Computed values

formula & symmetry & functional & direct optical absorption onset E$_{onset}$ at 1 μm⁻¹ [eV] & calculated absorption threshold measured from the band-gap energy [eV] & direct optical absorption onset E$_{onset}$ at 10 μm⁻¹ [eV] & optical absorption coefficient for vertical transitions at a wavelength of 589 nm [per μm] & maximum theoretical PV efficiency for a 0.5-micrometer-thick absorber (direct absorption only) [%] \\
\hline
KFeB4O6F3 & P21/c & r2SCAN+U shifted to the HSE06 gap & 6.40 & 2.13 & 7.77 & 0.00 & 0.0 \\
C$_{19}$H$_{18}$ClNO & P$\bar{1}$ & r2SCAN+rVV10 shifted to the HSE06 gap & 3.72 & 0.03 & 4.22 & 0.00 & 0.5 \\
BaMoF$_{5}$ & P2$_{1}$2$_{1}$2$_{1}$ & r2SCAN+U shifted to the HSE06 gap & 4.91 & 0.89 & 7.84 & 0.00 & 0.0 \\
LaPaSi2O8 & I-4m2 & r2SCAN shifted to the HSE06 gap & 4.59 & 0.04 & 4.72 & 0.00 & 0.0 \\
KNa$_{2}$ZnF$_{5}$ & Immm & r2SCAN shifted to the HSE06 gap & 8.14 & 1.28 & 8.59 & 0.00 & 0.0 \\
CsPb(BF$_{4}$)Br$_{2}$ & P$\bar{4}$m2 & r2SCAN+rVV10 shifted to the HSE06 gap & 3.97 & 0.18 & 3.98 & 0.00 & 0.0 \\
C$_{11}$H$_{12}$NO$_{5}$P & P2$_{1}$ & r2SCAN+rVV10 shifted to the HSE06 gap & 4.62 & 0.12 & 5.15 & 0.00 & 0.0 \\
Cr2(SO4)3 & R-3 & r2SCAN+U shifted to the HSE06 gap & 4.87 & 0.07 & 5.03 & 0.00 & 0.0 \\